First-principles data

formula	system	method	remark	energy of adsorption, negative when adsorption is favorable [eV]
adsorbed SiH2I2 on alpha-quartz SiO2(0001), 9.7 geminal SiOH/nm²	adsorbed without dissociation, 0.70/nm²	RPBE-D3//r²SCAN+rVV10	the same calculation in r2SCAN+rVV10 missed its lab check	-0.39